[r²SCAN] (113)-oriented Pt7Ag3 surface (No. 38): γ_surf = 1.58 J/m2
[r2SCAN+rVV10, against HSE06's band edges] HgCd2S3 (No. 9), substitutional N impurity at the S site: position of the defect's donor level below E_CBM = 1.09 eV, acceptor ionization energy ΔEA from the valence band edge = 0.43 eV, trap depth of the deepest defect level, relative to the nearest band edge = 0.43 eV
[r²SCAN] WZn15Sn16As24N8 (P1): ΔHf = -0.09 eV per atom
[r²SCAN] Hf2AgN (No. 194): volume per atom = 16.0 Å3/atom
[r2SCAN+rVV10] HgZnGe2As4 (I-4): ΔHf = -0.10 eV per atom
[r²SCAN] Na2TiF5 (No. 14): computed energy gap = 1.00 eV
[r²SCAN] B2 NiBe: theoretical density = 6.48 g/cm³, formation energy with respect to competing phases = -81 meV per atom, cohesive energy = 4.69 eV per atom, total density of states (TDOS) at EF = 0.53 per eV per atom; vs experiment: density 6.25 g/cm³ (B2)
[HSE06, as a correction to r2SCAN+rVV10] (010)-oriented wurtz-kesterite Ag2ZnSiS4 surface: HSE06 ionization potential = 6.69 eV, depth of the HSE06 conduction band minimum below the vacuum level = 3.69 eV
[GW (G0W0@r2SCAN)] Sm2Sn2O7 (Fd-3m), start: r²SCAN (remark: 4f levels left out): computed energy gap = 5.07 eV
[r²SCAN] Bi4B6O15 (C2/c): ΔHf = -2.12 eV per atom
[r²SCAN] rock-salt CoO (No. 225): computed smallest valence-to-conduction band separation at the same k-point = 1.41 eV
[HSE06] Ga9As8N (No. 1): magnetization M = 0.00 μ_B/atom
[r²SCAN] (110)-oriented Cu8As surface (No. 63): γ_surf = 1.09 J/m2
[B3LYP] KCd11(CN2)12 (No. 12): theoretical density = 4.32 g/cm³, formation energy with respect to competing phases = 120 meV per atom
[r²SCAN] (-111)-oriented Bi17In6AsO36 surface (No. 1): γ_surf = 0.45 J/m2
[r²SCAN] Mg8In7RuF40 (C2): incompressibility = 93 GPa
[r2SCAN+U] FeAlO3 (No. 148): theoretical density = 4.63 g/cm³, formation energy with respect to competing phases = 38 meV per atom
[r2SCAN+rVV10] ScInTe3 (No. 12): incompressibility = 40 GPa
[DD-RSH-CAM, as a correction to r2SCAN+rVV10] InSbO3 (R-3), (0001) surface: electron affinity (EA) from the DD-RSH-CAM hybrid functional = 2.88 eV, ionisation energy of the most stable surface (DD-RSH-CAM) = 4.75 eV
[HSE06] KZnScTe3 (Cmcm): computed smallest valence-to-conduction band separation at the same k-point = 1.77 eV, computed band gap including spin-orbit coupling = 1.49 eV, theoretical density = 4.64 g/cm³, formation energy with respect to competing phases = 12 meV per atom
[r²SCAN] V2SiO5 (I41/amd): ΔHf = -2.79 eV per atom
[r2SCAN+rVV10] (11-20)-oriented InS surface (No. 160): γ_surf = 0.87 J/m2
[r2SCAN+rVV10] Ba3TiO5 (No. 140): magnetization M = 0.00 μ_B/atom
[r2SCAN+rVV10] Ta2NiSe4 (No. 164): energy cost of exfoliation per unit area (ΔE_exf) = 24.9 meV/Å^2
[r2SCAN+rVV10] ThTaGe2 (Pnma), (101) surface: γ_surf = 1.49 J/m2
[r2SCAN+DMFT at 600 K with a fixed double counting] Li3Ni4Ge2 (P-3m1), double counting: fixed, kelvin: 600: magnetic-ion share of the DMFT DOS at the gap edge where that share is smaller (0 if gapless or if a wide band sets the gap) = 0.00 %
[r²SCAN] Hf2(CN2)N2 (No. 164): ΔHf = -1.29 eV per atom
[GGA-PBEsol] In6WO12 (R-3): incompressibility = 165 GPa
[G0W0@r2SCAN, before the exciton] Ca2Ge3O8 (C2/m): computed G0W0 band gap without excitonic effects = 5.89 eV
[r²SCAN] Ba (Im-3m), (211) surface: electron work function = 2.31 eV; vs experiment: Ba (Im-3m): work function 2.5 eV (approximate value, photoelectric)
[r²SCAN] ZnInPS (R3m), (11-20) surface: γ_surf = 0.54 J/m2
[HSE06] argyrodite Cu8SiS6: magnetization M = 0.00 μ_B/atom